DFT results

cubic potassium fluoride (Fm$\bar{3}$m, cubic), (001) face, 21.2 Å thick layer by GGA-PBEsol -> electron affinity 0.68 eV
MgAgAs-type TiPtGe, (110) face, 8.4 Å thick layer by GGA-PBE -> electron affinity 4.14 eV
hexagonal indium(II) sulfide (P6$_{3}$/mmc, hexagonal), freestanding sheet, 3 monolayers by revPBE+D3(BJ) -> electron affinity 4.67 eV
AlIn$_{5}$TeSe$_{3}$S$_{2}$, freestanding sheet by DFT-LDA (remark: doubtful) -> electron affinity 4.61 eV
monoclinic ordered HfS$_{0.5}$Se$_{1.5}$ (Pm, monoclinic), freestanding sheet, layer count 1 by DFT-LDA -> electron affinity 5.32 eV
ordered GeSe$_{0.75}$S$_{0.25}$, freestanding sheet by GGA-PBE -> electron affinity 3.38 eV
monoclinic carborundum (C2/m, monoclinic), (100) face, 14.9 Å thick layer by DFT-LDA -> electron affinity 3.84 eV [experimental value: SiC (phase not stated): electron affinity = 4 eV]
monoclinic ordered In$_{0.5}$Ga$_{0.5}$Se (Cm, monoclinic), freestanding sheet, layer count 1 by PBE+D3(BJ) -> electron affinity 4.14 eV